HSE06 + spin-orbit coupling predicts that an AlGaAs (Al content 31.25%)/InGaP (In content 31.25%) heterostructure, (001) orientation, at the in-plane lattice constant of GaAs has an electron barrier from the first layer into the second of 0.00677 eV, a hole barrier from the first layer into the second of 0.235 eV, a computed first layer's gap of 1.72 eV and a computed second layer's gap of 1.96 eV.
HSE06 + spin-orbit coupling predicts that an In0.4375Ga0.5625As0.5625P0.4375/InGaP (In content 50%) heterostructure, (001) orientation, at the in-plane lattice constant of GaAs has an electron barrier from the first layer into the second of 0.287 eV, a hole barrier from the first layer into the second of 0.372 eV, a computed first layer's gap of 1.28 eV and a computed second layer's gap of 1.94 eV.
HSE06 + spin-orbit coupling gives GaAs0.25Sb0.75/GaAs on In0.3125Ga0.6875As(110) an electron barrier from the first layer into the second of -0.378 eV, a hole barrier from the first layer into the second of 0.750 eV, a computed first layer's gap of 0.480 eV and a computed second layer's gap of 0.852 eV.
HSE06 + spin-orbit coupling gives In0.9375Ga0.0625As/In0.5625Al0.4375As0.875P0.125 on InAs(001) an electron barrier from the first layer into the second of 0.612 eV, a hole barrier from the first layer into the second of 0.122 eV, a computed first layer's gap of 0.277 eV and a computed second layer's gap of 1.01 eV.
HSE06 + spin-orbit coupling gives a ZnSeTe (Te content 25%)/ZnMgSe (Zn content 62.5%) heterostructure, (001) orientation, at the in-plane lattice constant of Zn0.625Mg0.375Se an electron barrier from the first layer into the second of 0.0231 eV, a hole barrier from the first layer into the second of 0.702 eV, a computed first layer's gap of 1.95 eV and a computed second layer's gap of 2.67 eV.
HSE06 + spin-orbit coupling predicts that an InGaAs (In content 87.5%)/InP heterostructure, (001) orientation, at the in-plane lattice constant of In0.75Al0.25As has an electron barrier from the first layer into the second of 0.466 eV, a hole barrier from the first layer into the second of 0.389 eV, a computed first layer's gap of 0.353 eV and a computed second layer's gap of 1.21 eV.
HSE06 + spin-orbit coupling predicts that a Si0.5Ge0.375Sn0.125/SiGe (Ge content 6.25%) heterostructure, (001) orientation, at the in-plane lattice constant of Si has an electron barrier from the first layer into the second of -0.0859 eV, a hole barrier from the first layer into the second of 0.706 eV, a computed first layer's gap of 0.452 eV and a computed second layer's gap of 1.07 eV.
HSE06 + spin-orbit coupling predicts that In0.1875Ga0.8125As0.25Sb0.75/In0.5Al0.5As0.5Sb0.5 on GaSb(001) has an electron barrier from the first layer into the second of 0.298 eV, a hole barrier from the first layer into the second of 0.423 eV, a computed first layer's gap of 0.313 eV and a computed second layer's gap of 1.03 eV.